perovskite-type SrTiO3 in which cerium replaces 1 of the titanium atoms in 8 formula units, stress-free, space group R3, pseudocubic axes a ≤ b ≤ c by DFT-PBEsol (remark: not checked against measurements; the cell is polar, so this may be a frozen ferroelectric's response; omits the quantum motion that keeps real SrTiO3 non-polar; includes local shifts around the defects) -> P_ion (formal charges) 25.6 μC cm⁻²
rutile TiO2 with 1 Si for Ti in 8 formula units, (110) film at +2% biaxial strain, space group P1, the ideal rutile cell's axes a ≤ b by DFT (LDA) (remark: not checked against measurements; functionals disagree on how polar it is; for one orientation of the dopants; the cell is polar, so this may be a frozen ferroelectric's response; undoped rutile TiO2 comes out much too soft; includes local shifts around the defects) -> P_ion (formal charges) 6.7 μC cm⁻²